Ge (space group Fd-3m), Fe on Ge's site at the perfect screw dislocation, Burgers vector 1/2⟨110⟩, line along ⟨110⟩, core structure: glide set, reconstructed with a double period, one defect per 16.1 Å of line by DFT (r2SCAN) => nearest-neighbour distance of Fe in the bulk, charge state -1 2.41 Å, Lowdin charge of Fe, bulk defect in charge state -1 1.01 e, Hirshfeld moment on the Fe atom in the bulk crystal (q = -1) 3.52 Bohr magnetons
monolayer MoS₂ with one in 16 top-layer S atoms missing, etch step PF3(g) → F (on 2 Mo) + PF2 (near the surface, with no covalent bond to it) (PF3 breaking its P-F bond), periodic slab with a lateral area of 1.40 nm² by r2SCAN+rVV10 (remark: charges from the smooth valence density) => QTAIM charge of the reacting Mo atom in the transition state 1.23 e, QTAIM charge of the reacting P atom in the transition state 1.95 e, QTAIM charge of the reacting F atom in the transition state -0.74 e
amorphous In-Zn-O with In:Zn = 1:2, In atom (bonded to 6 O; 2.99 Å from the defect) at interstitial H (charge +1; as a hydroxyl; nearest metals Zn at 2.3 Å, In at 2.7 Å, Zn at 2.8 Å, In at 2.9 Å and Zn at 3.0 Å) by HSE06 on r2SCAN geometries (remark: such values missed their lab check, which had only other elements; a learned potential made the glass; includes a lasting rearrangement of the glass) => ¹¹⁵In NQCC (C_Q) -306 MHz
substrate-free film of 6 cation layers cut parallel to (101̄0) from a wurtzite-type AlN crystal (P63mc), bare 3×2 supercell of 92 Å² with 1 La substituting for Al, dopants in cation layer 2 from the surface by one-shot HSE06 on r2SCAN+rVV10 orbitals and geometries (remark: not checked against measurements) => solution energy (taking up rock-salt LaN and giving off wurtzite AlN) 2.159 eV per La
Ru(0001) surface with a 1/4 ML p(2×2) oxygen adlayer in hcp hollow sites, C atom (in C4H11NSi; bonded to 3 H and C; 1.7 Å above the adsorbate-free surface's top heavy atom) of reacted SiH3(NEt2) (split into C4H11NSi (on O and Ru) and 2 × H (on Ru)), surface concentration Γ = 0.99 nm⁻² by RPBE ΔSCF on r2SCAN+rVV10 geometries (remark: its lab check passed, but had no case like this; other products may be lower) => C 1s binding energy (referenced to the Fermi level, calibrated to one measured line) 284.48 eV
cubic Y2O3 (space group Ia-3), Al on Y's site next to interstitial O, in its lowest form at each charge by hybrid DFT (HSE06) (remark: not checked against measurements) => (0/-2) charge transition level above the VBM at -1.5% hydrostatic volume change 2.485 eV, (0/-2) charge transition level above the VBM at +1.5% hydrostatic volume change 2.293 eV, ε(0/-2) − E_VBM at -2% (001) biaxial strain, lowest-energy orientation 2.491 eV, (0/-2) charge transition level above the VBM at -1% strain under uniaxial stress along [110], most favorable defect orientation 2.388 eV, (0/-2) charge transition level above the VBM at +1% strain under uniaxial stress along [110], most favorable defect orientation 2.334 eV
fluorinated bixbyite In2O3(111), with 10.1 F per nm², recoil ejection of InF from the surface, kick along the outward normal to the group InF as a whole with ligands that it shared with its neighbours, which has 2 In-O, 3 In-F and 1 F-In bonds to the surface and whose In lies 1.32 Å below the highest atom, 1.78 nm² cell at 0 K, one trajectory after a recoil of 11.77 eV, the departing fragment being the kicked atoms with any ligands that hung on them, less any that have broken away by r2SCAN molecular dynamics => spin moment integrated in the departing fragment's atomic spheres at 120.39 fs 0.00 Bohr magnetons, spin moment integrated in the departing fragment's atomic spheres at 155.01 fs 0.00 Bohr magnetons, spin moment integrated in the departing fragment's atomic spheres at 189.98 fs 0.00 Bohr magnetons
clean RuAl(110) surface, ordered monolayer of the phosphonic acid C12H24F3O3P (R-PO(OH)2 → RPO3H* + ½ H2, R = 12,12,12-trifluorododecyl), coverage 3.19 molecules nm⁻², 2 per surface cell by optB88-vdW on rev-vdW-DF2 geometries (remark: this kind of calculation missed its lab check; r2SCAN+rVV10's magnetism here may be an artefact; such changes were mostly too negative; noisy by about 0.05 eV) => work function shift ΔΦ on coating -0.74 eV
MoC (space group P6̄m2, no. 187), vacancy-assisted Si migration, occupying the C lattice site, associated with a missing C atom by RPBE on r2SCAN geometries (remark: not checked against measurements; activation energies built on it missed their lab check) => migration barrier within the (001) plane 2.28 eV, upper bound on the migration barrier for three-dimensional diffusion 4.81 eV, E_saddle,max (solute hops) − E_min (solute–vacancy pair) 1.67 eV
elementary step *CH₂CCHCCH₂ → *CH₂CCCCH₂ + *H over Sc/Si-terminated ScSi(010) (lattice parameters ordered c < a < b) by harmonic transition-state theory on RPBE//rev-vdW-DF2 => decadic logarithm of the forward rate coefficient in s⁻¹ at 200 °C 1.2, decadic logarithm of the forward rate coefficient in s⁻¹ at 300 °C 3.3, decadic logarithm of the forward rate coefficient in s⁻¹ at 400 °C 4.8, log10 of the backward rate constant in site⁻¹ s⁻¹ at 300 °C and unit coverages 1.4
bare silicon (001) surface with a 2×1 reconstruction, band of the symmetric Si-C stretch of C bonded to four Si (mixed with the motion of the slab's own bonds; skeletal bend at C bonded to four Si; one mode per cell) at the reacting site after the step SiH2Cl2(g) → SiHCl2* + H* (at the two atoms of one dimer (bare Si and bare C)), lateral cell size 2.4 nm² by r2SCAN+rVV10 (remark: not checked against measurements; the product may have lower forms) => IR band intensity per simulation cell (electric field along the surface normal) 0.4 km/mol
wurtzite AlN, vacancy–C defect pair (Vac_Al–C_N), net magnetization 1 μB (q = +3), 0 μB (q = +2) by DD-r2SCAN (remark: it has rearranged away from the named sites; the same atoms are lower as another defect; an unsure charge correction; such values missed their lab check) => 0 K emission peak width (FWHM) for capture of a CBM electron by the +3 charge state 0.61 eV
cristobalite-like GeSe₂ (space group I4̄2d, no. 122), P in an interstitial position (Pᵢ) by hybrid DFT (HSE06) => closest phosphorus–selenium distance, charge state +3 2.42 Å
one Ne atom interacting with a free-standing 1H-WSe₂ monolayer containing one V_Se on its top face by r2SCAN+rVV10 (remark: bonds of the sheet break open; new bonds form within the sheet) => ΔZPVE at the translocation transition state (free gas as reference) 0.039 eV
a-In–Ga–Zn–O with cation ratio In:Ga:Zn = 1:4:1, O atom (bonded to 3 Ga; 2.91 Å from the defect) at an O vacancy with one H 2.5 Å away (charge +1; as H on metal; the missing O was bonded to 3 Ga; the metals nearest to the vacant site are Ga at 1.8 Å, Ga at 2.2 Å, Ga at 2.3 Å, Zn at 2.8 Å and Ga at 3.1 Å) by LAK on r2SCAN geometries (remark: such values missed their lab check; a learned potential made the glass) => ¹⁷O quadrupole coupling constant (C_Q) 4.85 MHz
Zr(CH₃CH(CH₂)CH₃)F₃* → ZrF₃* + CH₃CH(CH₂)CH₃* on the Al-terminated D0_23-ZrAl₃(110) surface by rev-vdW-DF2 (remark: this method missed its lab check) => forward barrier E_a,fwd, referenced to the adsorbed reactant 1.20 eV
wurtzite ZnS with Cd on 50% of the cation sites, stress-free, one quasi-random Zn24Cd24S48 cell by hybrid DFT (HSE06) (remark: not checked against measurements) => open-circuit longitudinal sound velocity along the c axis 5.08 km/s
Ru atom inserted into amorphous Ge₂As₃Se₅, charge q = +2, E_F − E_VBM = E_g/2, mean of the per-cell minimum-energy sites by r2SCAN+rVV10 on r2SCAN geometries (remark: not checked against measurements; a learned potential made the glass; the guest binds to a flaw of the glass in some cells; the glass settled further in some cells) => heat of solution relative to bulk Ru 1.16 eV, E_sol vs. isolated Ru atom -5.51 eV
α-Al2O3 (space group R-3c), Ir on Al's site, charge +2, spin 1, about C1 symmetry, nucleus: O with 3 Al at 1.88 to 2.04 Å and 1 Ir at 1.93 Å, 1.93 Å from the atom with the most spin by hybrid DFT (HSE06) => p-orbital spin population in the atom's PAW sphere 0.099 electrons
Pd₂Al₃ (space group P3̄m1, no. 164), isolated [101̄0] nanowire with a diameter of 1.03 nm, made, 38-atom Al₂₂Pd₁₆ repeat unit by PBEsol + non-self-consistent spin-orbit coupling on rescaled r2SCAN geometries => Fermi-level DOS per atom 0.329 states/(eV atom)
WC (space group P6̄m2, no. 187), vacancy-assisted Os migration, occupying the W lattice site, associated with a missing W atom by PBEsol on r2SCAN geometries (remark: not checked against measurements) => impurity–vacancy binding energy (positive if attractive) 0.38 eV
added silver atom in amorphous SiO₂ of normal density made by bond switching, q = 0, average of the lowest-energy sites of the cells by DFT (r2SCAN) (remark: the glass is a bond-switching model) => q_Bader(Ag) 0.10 e, total spin moment M_tot 1 Bohr magnetons
transition state of the gas-phase abstraction SiH(N(CH3)2)3 + NH2 → SiH(N(CH2)(CH3))(N(CH3)2)2 + NH3, doublet-state reaction by ωB97X-D3(BJ) => imaginary frequency magnitude 1059 1/cm, Hirshfeld fragment charge (first reactant) 0.10 e, net spin population on the first reactant fragment 0.40
monoclinic ZrO₂(001) after fluorination, with 7.5 bridging F per nm², recoil ejection of Zr from the surface, θ = 0° kick along the outward normal to Zr, anchored by 4 Zr-O and 2 Zr-F bonds, 1.14 Å below the highest atom, 1.07 nm² cell, 0 K by HSE06 on r2SCAN geometries (remark: not checked against measurements; the free atom's calculated spin isn't the real one's) => unrelaxed removal energy of neutral Zr (all atoms fixed) 25.00 eV
α-SiO₂ (cristobalite) (101) functionalized with 4.9 NH₂ groups per nm², etch step (*O)3SiF + H2O(g) → (*O)2SiF(OH) + *OH (H2O breaking the Si-O back bond), periodic slab with a lateral area of 1.63 nm² by HSE06-D3(BJ)//r2SCAN+rVV10 (remark: r2SCAN+rVV10 missed its lab check on barriers; the surface is metastable, as it has a lower form) => activation energy from the adsorbed state 1.49 eV, barrier height relative to the separated reactants 0.99 eV, activation energy of the reverse reaction 1.11 eV
bare monoclinic HfO2(-111), reaction Ti(OiPr)4 → Ti(OiPr)3* + OiPr* (dissociative adsorption), 1.31 nm² cell by HSE06-D3(BJ)//r2SCAN+rVV10 (remark: not checked against measurements) => pre-reaction adsorption energy, negative when bound -4.17 eV, overall reaction energy, from the separated reactants to the product -4.14 eV, best-site reaction energy, separated reactants to product (best of the sites found) -4.20 eV
Zn4SeS3 (space group P-43m), Ir on Zn's site, an ordered alloy by r2SCAN with HSE06 band edges => maximum stable charge state 2 e
MoN (space group Pnma, no. 62), vacancy-assisted Au migration, substituting for Mo, with an Mo vacancy partner, cell setting b < c < a by RPBE on r2SCAN geometries (remark: not checked against measurements; the perfect host can distort, which makes this less sure; a structure wasn't relaxed in its final electronic state) => impurity–vacancy binding energy (positive if attractive) 1.19 eV
gaseous SeMeBr, name: bromo(methyl)selenium by G0W0@ωB97X-D3(BJ)//ωB97X-D3(BJ) (remark: not checked against measurements) => binding energy of occupied level 7 counted down from the HOMO, degenerate levels counted once 20.4 eV, binding energy of occupied level 8 counted down from the HOMO, degenerate levels counted once 23.6 eV, binding energy of occupied level 9 counted down from the HOMO, degenerate levels counted once 25.3 eV
InAl₃P₄ (space group P4̄3m, no. 215), Pd substituting for In (Pd_In), ordered structure, atoms exchanged with the bulk elements by hybrid DFT (HSE06) (remark: a hybrid suits this metal reservoir poorly; not checked against measurements) => defect formation energy with E_F halfway between the VBM and CBM 1.78 eV, favored charge state for the Fermi level at the gap center -1 e, defect formation energy of the +1 charge state for E_F at the valence band edge 1.54 eV, defect formation energy of the 0 charge state for E_F at the valence band edge 1.92 eV, defect formation energy of the -1 charge state for E_F at the valence band edge 2.98 eV, defect formation energy of the -2 charge state for E_F at the valence band edge 4.83 eV
bare Ta(110), reaction Cl* + SiMe3* → SiMe3Cl (ligand's removal by a reducing agent's fragment; following SiMe3Cl → SiMe3* + Cl*; the grafted Si is bonded to three Ta of the surface), 1.23 nm² cell by rev-vdW-DF2//r2SCAN+rVV10 (remark: not checked against measurements; its electronic state is in doubt) => ΔE_r to the adsorbed product state, prior to desorption 1.86 eV, desorption energy of the gaseous product 0.63 eV
low-density a-InGaZnO₄ model with ρ = 5.53 g·cm⁻³, Ga atom (bonded to 4 O; 3.66 Å from the defect) (the lower in coupling of 2 such) at an O vacancy with one H 4.3 Å away (charge +1; as H on metal; the missing O was bonded to 3 Ga and 1 Zn; the metals nearest to the vacant site are Ga at 2.1 Å, Zn at 2.2 Å, Ga at 2.4 Å, Ga at 2.5 Å and Ga at 3.1 Å) by HSE06 on r2SCAN geometries (remark: such values missed their lab check; a learned potential made the glass; the structure isn't a minimum in HSE06) => gallium-71 quadrupolar coupling C_Q -28.7 MHz